Simulation summary

| formula | case | method | remark | result |
|---|---|---|---|---|
| clean β-Ga2O3(010) slab | surface Ga atom (bonded to H and 3 O; 0.1 Å above the adsorbate-free surface's top heavy atom) beside reacted GeH4 (split into GeH3 (on O) and H (on Ga)), θ = 0.73 nm⁻² | HSE06 ΔSCF on r2SCAN+rVV10 geometries | its lab check passed, but had no case like this; the surface is metastable, as it has a lower form; other products may be lower | core-level Ga 2p3/2 binding-energy shift (relative to the substrate's own line) -0.13 eV |
| bare TiN(100) surface | surface Ti atom (bonded to 5 N, and to B of the adsorbate; 0.1 Å below the adsorbate-free surface's top heavy atom) beside the adsorbed product of the step BCl3 → BCl2* + Cl*, θ = 0.86 nm⁻² | r2SCAN ΔSCF on r2SCAN+rVV10 geometries | its lab check passed, but had no case like this; its calibration, in a metal, may not carry over; the product may have lower forms | core-level Ti 2p3/2 binding energy (from the Fermi level, calibrated to one measured line) 454.68 eV |